{"formula": "Pt6ZnSi", "sg": "P4/mmm", "xc": "PBE", "density [g/cm³]": 17.52, "mean distance to the nearest neighbour [Å]": 2.751, "lattice constant a [Å]": 5.534, "lattice constant c [Å]": 3.912, "mean distance from the Si site to its 12 nearest neighbours [Å]": 2.758}
{"formula": "Ga2Cs2Br3F3", "sg": "R3m", "xc": "LDA", "density [g/cm³]": 4.865, "mean distance to the nearest neighbour [Å]": 2.428, "lattice constant a [Å]": 7.075, "lattice constant c [Å]": 16.58, "mean distance from the Ga site to its 3 nearest neighbours [Å]": 2.277}